DFT results

dielectric-dependent PBE0 predicts that a Ga$_2$Hf$_2$O$_7$ gate dielectric on Si$_3$Ge (remark: a learned potential made the glass; this method failed its lab check) has a calculated insulator gap of 5.597 eV.

r2SCAN+rVV10 gives a TiO$_2$(110) (P4$_2$/mnm)/BaAl$_2$Te$_4$(100) (P4/nbm) stack a work of separation of 0.25 J/m², a shortest distance across of 2.88 Å and an interface dipole of -0.24 eV.

HSE06 + spin-orbit coupling predicts that the AlAs$_{0.1875}$P$_{0.8125}$–GaAs$_{0.125}$P$_{0.875}$ heterointerface, strained to GaP (001) has an electron barrier from the first layer into the second of 0.608 eV, a hole barrier from the first layer into the second of -0.542 eV, a calculated first layer's gap of 2.029 eV and a calculated second layer's gap of 2.095 eV.

r2SCAN with HSE06 band edges predicts that the Zr$_3$Ir–AlN(0001) interface (remark: this method failed its lab check) has an electron barrier of 3.03 eV and a hole barrier of 2.58 eV.

DFT (r2SCAN) gives a Ti$_{0.6}$Ga$_{0.4}$O$_{1.8}$ gate dielectric on 4H-SiC (remark: a learned potential made the glass) an insulator density of 3.787 g/cm³ and an insulator's optical permittivity of 4.016.

r2SCAN+rVV10 with HSE06 band edges gives Cr(110) on La-ended La2SiO5(010) (X1 oxyorthosilicate structure) an electron barrier of 2.05 eV.

a dielectric-dependent hybrid + spin-orbit coupling gives La0.5Bi0.5AlO3/La0.5Y0.5AlO3 on La0.5Y0.5AlO3(001) a hole barrier from the first layer into the second of 0.653 eV, a calculated first layer's gap of 3.582 eV and a calculated second layer's gap of 6.691 eV.

r2SCAN+rVV10 gives bilayer MoCl3 a work of separation of 0.219 J/m², a shear stiffness of 11.4 GPa/nm and a gap between the layers' outermost nuclei of 2.658 Å.

DFT (r2SCAN) predicts that a largely disordered AlCa/HfO$_2$ stack, with 7 interfacial O atoms per nm² (remark: a learned potential made the glass; this method failed its lab check) has an effective work function of 3.322 eV.

dielectric-dependent PBE0 predicts that a Zr$_{0.8}$Hf$_{0.2}$O$_2$ gate dielectric on SiGe (remark: a learned potential made the glass; this method failed its lab check) has a calculated insulator gap of 5.524 eV.

DFT (r2SCAN) predicts that the NbB–Si(111) interface has an interface energy of 1.14 J/m².

HSE06 + spin-orbit coupling predicts that the Al$_{0.625}$Ga$_{0.375}$As$_{0.75}$Sb$_{0.25}$–GaAs$_{0.1875}$Sb$_{0.8125}$ heterointerface, strained to InP (001) has an electron barrier from the first layer into the second of -0.153 eV, a hole barrier from the first layer into the second of -0.686 eV, a calculated first layer's gap of 1.469 eV and a calculated second layer's gap of 0.630 eV.